First-principles data

C2 Si1 W1 [P3m1, no. 156], Ga(Si) (site 2 of 3), 1 in 12; r2SCAN+D3(BJ)-ATM; ΔE_sub 1.0 eV
TiNbCuAl5 intermetallic [P4/mmm, no. 123], Hf(Nb), 1 in 4; PBEsol; ΔE_sub 0.1 eV
silver gallium aluminum oxide Ag2GaAlO4 [P-3m1, no. 164], Ge(Ga), 1 in 4; PBEsol; ΔE_sub 1.2 eV
TiSi2-type RuAl2, Zn(Al), 1 in 16; PBEsol; ΔE_sub 1.1 eV
Pt2 S2 Se1 Te1 [Pm, no. 6], As(Te), 1 in 4; PET-MAD-S 1.6 (machine-learned potential) (remark: doubtful: it includes the strain energy of another functional's geometry); ΔE_sub 0.0 eV
C2 Ge3 Si5 [C2, no. 5], P(Ge) (site 1 of 2), 1 in 9; LAK (remark: doubtful: it includes the strain energy of another functional's geometry); ΔE_sub 1.0 eV
Al3 Ga3 N5 P1 [P3m1, no. 156], Cd(Ga) (site 2 of 3), 1 in 9; PET-OMat-S (machine-learned potential); ΔE_sub 1.8 eV
magnesium zinc oxide MgZnO2 [Ama2, no. 40], Ga(Zn) (site 1 of 2), 1 in 8; PBE; ΔE_sub 0.1 eV
B1 S3 Sc1 [I-4m2, no. 119], Be(B), 1 in 5; LDA (remark: doubtful: it includes the strain energy of another functional's geometry); ΔE_sub -1.2 eV
C1 Ge3 Si4 [R3m, no. 160], Co(Si) (next to 1 C), 1 in 16; AM05 (remark: doubtful: it includes the strain energy of another functional's geometry); ΔE_sub 1.1 eV
Ba2 O6 Te1 Zn1 [I4/mmm, no. 139], Rb(Ba), 1 in 6; PBEsol; ΔE_sub 4.7 eV
Pt1 Se1 Te1 [P3m1, no. 156], Br(Te), 1 in 9; PET-MAD-S 1.6 (machine-learned potential) (remark: doubtful: it relaxed to a cell whose proportions differ from the given one's by over 8%); ΔE_sub 0.5 eV
C1 Si3 [R3m, no. 160], As(C), 1 in 7; PBE (remark: doubtful: it includes the strain energy of another functional's geometry); ΔE_sub -0.6 eV
sulphotsumoite (Bi3Te2S), I(S), 1 in 6; r2SCAN+D3(BJ); ΔE_sub 0.2 eV
Al2 S1 Se1, Br(Se) in a sheet, 1 in 9; PBE; ΔE_sub 1.1 eV
thortveitite (Sc2Si2O7) [C2/m, no. 12], Ti(Sc), 1 in 10; r2SCAN (remark: doubtful: it includes the strain energy of another functional's geometry); ΔE_sub 2.2 eV
titanium molybdenum nitride TiMoN2 [P-6, no. 174], In(Mo) (site 1 of 3), 1 in 9; PBEsol; ΔE_sub 3.6 eV
zirconium tungsten nitride ZrWN2 [P3, no. 143], Ti(Zr) (3-fold site), 1 in 9; AM05 (remark: doubtful: it includes the strain energy of another functional's geometry); ΔE_sub 0.0 eV
Al4 As3 P1 [Pmm2, no. 25], Ge(As) (site 2 of 2), 1 in 12; PBEsol (remark: doubtful); ΔE_sub 1.8 eV
calcium zinc antimonide CaZn2Sb2 [P-3m1, no. 164], As(Sb), 1 in 12; MACE-MPA-0 (machine-learned potential); ΔE_sub -0.3 eV
Pb1 Se2 Sn1 Te1 [R3m, no. 160], Sb(Te), 1 in 7; PET-OMAD-S (machine-learned potential) (remark: doubtful: it includes the strain energy of another functional's geometry); ΔE_sub 0.8 eV
niobium molybdenum nitride Nb2MoN3 [P-6m2, no. 187], B(N) (next to 3 Mo and 3 Nb), 1 in 12; PBEsol; ΔE_sub 0.5 eV
anatase TiO2 [I41/amd], Ga substituting for Ti, 1 in 10; PBEsol; ΔE_sub 6.0 eV
niobium tungsten molybdenum sulfide NbW2MoS8 [Pmm2, no. 25], Br(S) (next to 2 Mo and 1 W), 1 in 32; r2SCAN+D3(BJ); ΔE_sub 0.7 eV
Au3Cu5Sn8 intermetallic [P2/m, no. 10], Pb(Sn) (site 3 of 4), 1 in 16; PBEsol; ΔE_sub 0.4 eV
Ge2 Si2 Ti1 Zr1 [C2, no. 5], Cu(Si) (14-fold site), 1 in 12; PBEsol; ΔE_sub 1.4 eV
TaWMoP3 [P3m1], C substituting for P (next to 3 Ta and 3 W), 1 in 12; r2SCAN+D3(BJ)+SOC (remark: doubtful: it includes the strain energy of another functional's geometry); ΔE_sub 1.8 eV
Hg3Zn3Se3Te2S [P31m], Al substituting for Zn, 1 in 9; MACE-MPA-0 (machine-learned potential); ΔE_sub -0.1 eV
Ge1 Pb1 S1 Te1 [R3m, no. 160], Bi(Pb), 1 in 7; SCAN (remark: doubtful: it includes the strain energy of another functional's geometry); ΔE_sub 1.5 eV
tin sulfide SnS2 [I4_1/amd, no. 141], In(Sn), 1 in 8; PW91 (remark: doubtful: it includes the strain energy of another functional's geometry); ΔE_sub 0.6 eV
TiW7 intermetallic [P2/m, no. 10], Zr(Ti), 1 in 4; PBE; ΔE_sub 0.8 eV
tantalum niobium carbide TaNbC2 [P-3m1, no. 164], Bi(Nb), 1 in 8; PBE; ΔE_sub 6.4 eV